Within DFT (r2SCAN), MnFeGa12 [Pm, #6] is found to have a per-atom electron population of the occupied Ga(4p) states of 2.0 and a band center ε_4p − E_F of occupied Ga states of -3.85 eV. Sc3SnN [Cmmm] was studied in DFT (r2SCAN), where its per-atom electron population of the occupied Sc(3d) states equals 1.8, its band center ε_3d − E_F of occupied Sc states equals -2.38 eV, its per-atom electron population of the occupied Sn(5s) states equals 1.4, its band center ε_5s − E_F of occupied Sn states equals -8.17 eV, its per-atom electron population of the occupied Sn(5p) states equals 3.3 and its band center ε_5p − E_F of occupied Sn states equals -2.82 eV. Within r2SCAN+rVV10, Na2HgOBr2 [Cmcm] is found to have a per-atom electron population of the occupied Hg(5d) states of 9.7, a mercury 5d band centre (filled states only, valence band top at zero) of -5.27 eV, a per-atom electron population of the occupied O(2p) states of 5.1, an oxygen 2p band centre (filled states only, valence band top at zero) of -2.12 eV, a per-atom electron population of the occupied Br(4p) states of 5.7 and a bromine 4p band centre (filled states only, valence band top at zero) of -0.84 eV. Pt2Cu2ZnGa2 [C2/m, #12] was studied in DFT (r2SCAN), where its per-atom electron population of the occupied Ga(4s) states equals 1.3, its band center ε_4s − E_F of occupied Ga states equals -7.36 eV, its per-atom electron population of the occupied Ga(4p) states equals 2.6 and its band center ε_4p − E_F of occupied Ga states equals -4.54 eV. Within DFT (r2SCAN), RbNa2LiF4 [Cmcm, #63] is found to have a per-atom electron population of the occupied Rb(4p) states of 5.9, a rubidium 4p band centre (filled states only, valence band top at zero) of -7.24 eV, a per-atom electron population of the occupied F(2p) states of 5.8 and a fluorine 2p band centre (filled states only, valence band top at zero) of -0.74 eV. Within r2SCAN+rVV10, K4GeSiSe6 [P1, #1] is found to have a per-atom electron population of the occupied K(3p) states of 6.0, a potassium 3p band centre (filled states only, valence band top at zero) of -13.05 eV, a per-atom electron population of the occupied Ge(4s) states of 1.3, a germanium 4s band centre (filled states only, valence band top at zero) of -9.20 eV, a per-atom electron population of the occupied Ge(4p) states of 2.3 and a per-atom electron population of the occupied Si(3p) states of 2.3. Within DFT (r2SCAN), Y2Au2Si3 [Cmcm, #63] is found to have a per-atom electron population of the occupied Y(4d) states of 2.3, a band center ε_4d − E_F of occupied Y states of -3.12 eV, a per-atom electron population of the occupied Au(5d) states of 9.6, a band center ε_5d − E_F of occupied Au states of -5.98 eV, a per-atom electron population of the occupied Si(3p) states of 3.1 and a band center ε_3p − E_F of occupied Si states of -4.19 eV. Within r2SCAN+U+rVV10, Mn(N2H5)Cl3·2H2O [P21/c] is found to have a per-atom electron population of the occupied N(2p) states of 3.8, a nitrogen 2p band centre (filled states only, valence band top at zero) of -7.36 eV, a per-atom electron population of the occupied H(1s) states of 0.4, a hydrogen 1s band centre (filled states only, valence band top at zero) of -7.76 eV, a per-atom electron population of the occupied Mn(3d) states of 5.2 and a manganese 3d band centre (filled states only, valence band top at zero) of -2.20 eV. NbIr5Al4 [P4/mmm] was studied in DFT (r2SCAN), where its per-atom electron population of the occupied Nb(4d) states equals 4.1, its band center ε_4d − E_F of occupied Nb states equals -2.69 eV, its per-atom electron population of the occupied Ir(5d) states equals 8.1, its band center ε_5d − E_F of occupied Ir states equals -3.65 eV, its per-atom electron population of the occupied Al(3p) states equals 2.2 and its band center ε_3p − E_F of occupied Al states equals -5.24 eV. 1T-Nb2CS2 [P-3m1] was studied in r2SCAN+rVV10, where its per-atom electron population of the occupied Nb(4d) states equals 3.9, its per-atom electron population of the occupied C(2p) states equals 3.2, its band center ε_2p − E_F of occupied C states equals -4.60 eV, its per-atom electron population of the occupied S(3p) states equals 4.4 and its band center ε_3p − E_F of occupied S states equals -3.38 eV. Within r2SCAN+rVV10, C14H12Cl2Te2 [C2/c, #15] is found to have a per-atom electron population of the occupied C(2p) states of 3.1, a per-atom electron population of the occupied H(1s) states of 0.7, a hydrogen 1s band centre (filled states only, valence band top at zero) of -5.98 eV, a per-atom electron population of the occupied Te(5s) states of 1.8, a tellurium 5s band centre (filled states only, valence band top at zero) of -10.22 eV and a per-atom electron population of the occupied Te(5p) states of 4.0. Within DFT (r2SCAN), BiCd(BF4)F6 [P21/c] is found to have a per-atom electron population of the occupied B(2p) states of 0.8, a boron 2p band centre (filled states only, valence band top at zero) of -4.19 eV, a per-atom electron population of the occupied F(2p) states of 5.6 and a fluorine 2p band centre (filled states only, valence band top at zero) of -1.48 eV. Mg3PtO2(BO3)2 [C2/m, #12] was studied in DFT (r2SCAN), where its per-atom electron population of the occupied Pt(5d) states equals 7.7, its platinum 5d band centre (filled states only, valence band top at zero) equals -3.42 eV, its per-atom electron population of the occupied B(2p) states equals 1.0, its boron 2p band centre (filled states only, valence band top at zero) equals -4.78 eV, its per-atom electron population of the occupied O(2p) states equals 5.1 and its oxygen 2p band centre (filled states only, valence band top at zero) equals -3.38 eV. Ba4TiAs4 [P4_2/nmc, #137] was studied in r2SCAN+rVV10, where its per-atom electron population of the occupied Ba(5p) states equals 6.0, its barium 5p band centre (filled states only, valence band top at zero) equals -13.25 eV, its per-atom electron population of the occupied Ti(3d) states equals 2.8, its titanium 3d band centre (filled states only, valence band top at zero) equals -1.57 eV, its per-atom electron population of the occupied As(4s) states equals 1.8 and its arsenic 4s band centre (filled states only, valence band top at zero) equals -9.36 eV. Within DFT (r2SCAN), Au2InGe [R-3m] is found to have a per-atom electron population of the occupied Au(5d) states of 9.6, a band center ε_5d − E_F of occupied Au states of -4.88 eV, a per-atom electron population of the occupied In(5s) states of 1.4, a band center ε_5s − E_F of occupied In states of -5.20 eV, a per-atom electron population of the occupied In(5p) states of 1.8 and a band center ε_5p − E_F of occupied In states of -3.75 eV. Within DFT (r2SCAN), La7Ru2Ag2 [Cmmm, #65] is found to have a per-atom electron population of the occupied Ag(4d) states of 9.8 and a band center ε_4d − E_F of occupied Ag states of -4.84 eV. Within r2SCAN+U+rVV10, V3SBr4Cl3 [Cm] is found to have a per-atom electron population of the occupied V(3d) states of 3.5, a vanadium 3d band centre (filled states only, valence band top at zero) of -1.89 eV, a per-atom electron population of the occupied S(3p) states of 4.6, a sulfur 3p band centre (filled states only, valence band top at zero) of -2.08 eV, a per-atom electron population of the occupied Br(4p) states of 5.4 and a bromine 4p band centre (filled states only, valence band top at zero) of -2.52 eV. Zr3V2Ga6 [Pmmn, #59] was studied in DFT (r2SCAN), where its per-atom electron population of the occupied Ga(4p) states equals 2.2 and its band center ε_4p − E_F of occupied Ga states equals -3.04 eV. Y2Zn2Sn [Cmmm, #65] was studied in DFT (r2SCAN), where its per-atom electron population of the occupied Sn(5p) states equals 3.2 and its band center ε_5p − E_F of occupied Sn states equals -2.44 eV. Within DFT (r2SCAN), Zr3Ni2Rh2As4 [Pm, #6] is found to have a per-atom electron population of the occupied As(4s) states of 1.5, a band center ε_4s − E_F of occupied As states of -12.00 eV, a per-atom electron population of the occupied As(4p) states of 3.7 and a band center ε_4p − E_F of occupied As states of -4.21 eV. CaLaB12 [Fm-3m, #225] was studied in DFT (r2SCAN), where its per-atom electron population of the occupied La(5d) states equals 1.6, its band center ε_5d − E_F of occupied La states equals -4.79 eV, its per-atom electron population of the occupied La(4f) states equals 0.2, its band center ε_4f − E_F of occupied La states equals -2.99 eV, its per-atom electron population of the occupied B(2p) states equals 2.5 and its band center ε_2p − E_F of occupied B states equals -5.51 eV. Within DFT (r2SCAN), ScPdIn5 [P4/mmm, #123] is found to have a per-atom electron population of the occupied Sc(3d) states of 2.0, a band center ε_3d − E_F of occupied Sc states of -1.94 eV, a per-atom electron population of the occupied Pd(4d) states of 9.3, a band center ε_4d − E_F of occupied Pd states of -3.84 eV, a per-atom electron population of the occupied In(5s) states of 1.1 and a band center ε_5s − E_F of occupied In states of -6.00 eV. Within r2SCAN+rVV10, SmYbSe3 [Cmcm, #63] is found to have a per-atom electron population of the occupied Sm(5d) states of 1.8, a per-atom electron population of the occupied Yb(5d) states of 1.9, a per-atom electron population of the occupied Yb(4f) states of 13.4, a band center ε_4f − E_F of occupied Yb states of -1.39 eV, a per-atom electron population of the occupied Se(4p) states of 4.6 and a band center ε_4p − E_F of occupied Se states of -2.04 eV. Within DFT (r2SCAN), MnPt5Sb [P4/mmm, #123] is found to have a per-atom electron population of the occupied Sb(5p) states of 3.2 and a band center ε_5p − E_F of occupied Sb states of -4.70 eV.